DFT results

Sr₂Zn₃Ga₄Sn (space group No. 115)
functional: WC
remark: doubtful: it includes the strain energy of another functional's geometry
E_form: -0.39 eV atom⁻¹

Y₄Au₂InGa (space group No. 166)
functional: GGA-PBEsol
E_form: -0.70 eV atom⁻¹

AlIn₂N₂P (space group No. 44)
functional: GGA-PBEsol
E_form: -0.31 eV atom⁻¹

HgIn₄Sb₄S (space group No. 160)
functional: LDA
remark: doubtful: it includes the strain energy of another functional's geometry
E_form: -0.12 eV atom⁻¹

Zr₄TaGe₃ (space group No. 140)
functional: HSE
E_form: -0.83 eV atom⁻¹

C₇H₈N₄O (space group No. 4)
functional: r2SCAN+D3(BJ)
E_form: -0.17 eV atom⁻¹

C₆H₁₈B₃Cl₆N₃Si₃ (space group No. 161)
functional: HSE06+D3(BJ)
E_form: -0.62 eV atom⁻¹

LaCr₂SiGeC (space group No. 99)
functional: HSE
E_form: -0.30 eV atom⁻¹

Au₃B₂ (space group No. 74)
functional: PET-OMat-S (machine-learned potential)
E_form: 0.63 eV atom⁻¹

Sc₂GeSe (space group No. 63)
functional: GGA-PBEsol
E_form: -1.32 eV atom⁻¹

CaYLi2Sn2 (space group P-3m1)
functional: rev-vdW-DF2
E_form: -0.61 eV atom⁻¹

Pd₃V₂S₈ (space group No. 164)
functional: HSE06+D3(BJ)
E_form: -0.72 eV atom⁻¹